Computed values

When GeTaV (space group Pnma) is calculated with PBEsol, the D(E) averaged from about 0.4 eV below to about 0.4 eV above E_F is 0.472 states/eV per atom.
We ran HSE06 on a tin atom occupying a copper lattice site (Sn_Cu) in AlCuPt2 (space group P4/mmm) (1 in every 8 substituted) and found that its D(E) averaged from about 0.4 eV below to about 0.4 eV above E_F is 0.174 states/eV per atom.